DFT results

formula & symmetry & functional & remark & specific Sharvin conductance, (001) plane [×10¹⁵ S/m²] & specific Sharvin conductance, (100) plane [×10¹⁵ S/m²] & specific Sharvin conductance, (010) plane [×10¹⁵ S/m²] & specific Sharvin conductance, (110) plane [×10¹⁵ S/m²] & specific Sharvin conductance, (101) plane [×10¹⁵ S/m²] & specific Sharvin conductance, (011) plane [×10¹⁵ S/m²] \\
\hline
Ni$_{3}$Sn$_{4}$ & No. 12 & PBEsol & not checked against measurements & 0.497 & 0.433 & 0.638 & 0.619 & 0.439 & 0.619 \\